{"compound": "Ge3Lu2Sc3", "space_group": "#193", "method": "PBEsol", "bulk modulus B0 [GPa]": 85}
{"compound": "alpha-NbO2", "space_group": "I41/a", "method": "r2SCAN+rVV10", "bulk modulus B0 [GPa]": 243, "measured": "bulk modulus = 235.42 GPa (tetragonal, 296 K, adiabatic, Hill average from single-crystal constants, ultrasonic pulse)"}
{"compound": "Se2TeZr", "space_group": "#11", "method": "r2SCAN+rVV10", "bulk modulus B0 [GPa]": 22}
{"compound": "Ag4Au4Li", "space_group": "#139", "method": "r2SCAN", "bulk modulus B0 [GPa]": 113}
{"compound": "AgMg4S6Sc", "space_group": "#70", "method": "r2SCAN", "bulk modulus B0 [GPa]": 81}
{"compound": "InK3P2", "space_group": "#72", "method": "r2SCAN+rVV10", "bulk modulus B0 [GPa]": 21}
{"compound": "AlOs2Ta", "space_group": "#225", "method": "r2SCAN+rVV10", "bulk modulus B0 [GPa]": 297}
{"compound": "zinc-blende Ge0.5Si0.5", "method": "r2SCAN+rVV10", "bulk modulus B0 [GPa]": 86}
{"compound": "N4Ta3W", "space_group": "#187", "method": "r2SCAN", "bulk modulus B0 [GPa]": 371}
{"compound": "Ga2O7Pt2", "space_group": "#12", "method": "r2SCAN", "bulk modulus B0 [GPa]": 78}
{"compound": "CaNd3Te4", "space_group": "#65", "method": "r2SCAN", "bulk modulus B0 [GPa]": 56}
{"compound": "Cu2O3", "space_group": "Fdd2", "method": "r2SCAN+U", "bulk modulus B0 [GPa]": 116}
{"compound": "CN3Ta4", "space_group": "#221", "method": "r2SCAN", "bulk modulus B0 [GPa]": 351}
{"compound": "B4LuW", "space_group": "#55", "method": "r2SCAN", "bulk modulus B0 [GPa]": 236}
{"compound": "AgKSe4Tb2", "space_group": "#63", "method": "r2SCAN+rVV10", "bulk modulus B0 [GPa]": 48}
{"compound": "In3AlP4", "space_group": "I-42m", "method": "r2SCAN", "bulk modulus B0 [GPa]": 74}